We ran r2SCAN+rVV10 on a short-circuited Ru(0001)/Hf0.5Zr0.5O2(111)/Ru(0001) capacitor with a polar Pca2_1 film (6 cation planes thick, ordered alloy, hcp Ru strained to fit the film, abrupt single-domain model, polarization counted from cubic fluorite, with Sn in place of all the outermost cations at its top interface, polarized toward the top interface, at the interface that the polarization points toward) (remark: not checked against measurements) and found that its areal density of contacts from the film's O to the electrode's Ru is 15.5 per nm², its shortest length of contacts from the film's O to the electrode's Ru is 2.03 Å, its mean length of contacts from the film's O to the electrode's Ru is 2.10 Å, its areal density of contacts from the film's Sn to the electrode's Ru is 19.9 per nm², its shortest length of contacts from the film's Sn to the electrode's Ru is 2.65 Å and its mean length of contacts from the film's Sn to the electrode's Ru is 3.12 Å.